Task: estimate the r2SCAN meta-GGA result for ScCuB4 in Pbam.
Answer: mean atomic volume 9 Å³ per atom

Q: What does r²SCAN shifted to the HSE06 gap give for GaCr5S8 in Cm?
A: The computed absorption threshold measured from the band-gap energy is 0.35 eV, the optical absorption edge at 10 μm⁻¹ (direct transitions only) is 2.52 eV, the optical absorption coefficient for vertical transitions at a wavelength of 589 nm is 0.00 per μm and the maximum theoretical PV efficiency for a 0.5-micrometer-thick absorber (direct absorption only) is 13.6 %.

Task: estimate the r2SCAN meta-GGA result for MgIrCuZn in Pmmm.
Answer: density of states at the Fermi level 0.25 per eV per atom

Q: What does HSE06 hybrid DFT give for Rb2Pa2PuTe6 in C2/m?
A: The computed electronic band gap is 0.4 eV.

Task: estimate the GW (G₀W₀@r²SCAN) result for Tl2WO4 in P-3m1.
Answer: computed electronic band gap 5.0 eV

Q: What does r2SCAN meta-GGA give for ScMg2Zn3 in P-3m1?
A: The wavelength of the dip in reflectivity is 500 nm and the reflectance at the dip is 54 %.

Q: What does r2SCAN meta-GGA give for Ga3Al7 in C2/m?
A: The 450 nm reflectance is 92 %, the 550 nm reflectance is 91 %, the 633 nm reflectance is 90 % and the 650 nm reflectance is 90 %.

Task: estimate the r2SCAN meta-GGA result for YGaSn in P3m1.
Answer: n(Sn 5s) per atom summed over filled states 1.2, occupied Sn 5s band centre relative to E_F -8.37 eV, n(Sn 5p) per atom summed over filled states 2.8 and occupied Sn 5p band centre relative to E_F -3.43 eV

Q: What does r2SCAN meta-GGA give for Ta14NbW in Cmmm?
A: The absorptive part of the interband relative permittivity at 0.5 eV is 77, the absorptive part of the interband relative permittivity at 0.75 eV is 21, the absorptive part of the interband relative permittivity at 1 eV is 11, the absorptive part of the interband relative permittivity at 1.25 eV is 8.5, the absorptive part of the interband relative permittivity at 1.5 eV is 7.7 and the absorptive part of the interband relative permittivity at 2 eV is 7.9.

Q: What does r2SCAN meta-GGA give for Pt3Ge in Cmcm?
A: The N(E_F) with SOC is 0.48 per eV per atom.

Q: What does r2SCAN meta-GGA give for UPdGa5 in P4/mmm?
A: The shear elastic modulus is 60.1 GPa, the elastic modulus is 150 GPa, the transverse contraction ratio is 0.25, the density is 8.95 g cm⁻³, the bulk modulus under hydrostatic loading is 98.2 GPa and the A^U is 0.12.

Task: estimate the r2SCAN meta-GGA result for Y2TiTaSi2 in P-4m2.
Answer: (ρλ)_max (worst transport axis) 573 ×10⁻¹⁶ Ω m²

Task: estimate the r2SCAN meta-GGA result for YNbPt6 in P4/mmm.
Answer: 400–700 nm absorption cross section per volume of a sphere in water in the small-particle limit 6.8 μm²/μm³ and 700–1350 nm absorption cross section per volume of a sphere in water in the small-particle limit 2.3 μm²/μm³

Q: What does r²SCAN+rVV10 give for BaSc2Sb2 in I4/mmm?
A: The average net Bader charge per Ba atom is 1.33 e, the average net Bader charge per Sc atom is 1.32 e and the average net Bader charge per Sb atom is -1.98 e.

Task: estimate the r²SCAN+rVV10 result for BaMg5Sb4 in P-3m1.
Answer: first-order pressure coefficient of the electronic gap -8.6 meV/GPa, computed volumetric deformation potential of the energy gap 0.38 eV, computed direct-gap volume deformation potential a_V -0.58 eV and bulk modulus under hydrostatic loading 43.9 GPa

Task: estimate the r2SCAN meta-GGA result for SrPtSn in C2/m.
Answer: N_4d(E_F) of Sr in states/(eV·Sr atom) 0.34, N_5d(E_F) of Pt in states/(eV·Pt atom) 0.22, N_5s(E_F) of Sn in states/(eV·Sn atom) 0.052 and N_5p(E_F) of Sn in states/(eV·Sn atom) 0.42